ErBa<sub>2</sub>Cl<sub>7</sub>(001) surface (P2<sub>1</sub>/c), Cl termination above Ba, Cl and Cl, from the bulk band edges / r2SCAN+rVV10 (remark: 4f levels left out) / ionization potential: 6.95 eV
Al<sub>2</sub>FeF<sub>9</sub>(0001) surface (P-3m1), half a plane of F termination above Al / r2SCAN+U / surface energy: 1.08 J/m²
Ba<sub>2</sub>AsSe<sub>3</sub>Br (Pnma), substitutional Sn on the As site (Sn<sub>As</sub>) / r2SCAN+rVV10 with HSE06 band edges / unpaired electrons (charge +1): 0.00 / unpaired electrons (charge 0): 1 / unpaired electrons (charge -1): 0.00
YPtSb (F-43m), As on Sb's site, in the growth that favours it most / r2SCAN with HSE06 band edges / formation energy with Fermi level at valence band top (charge 0): 0.40 eV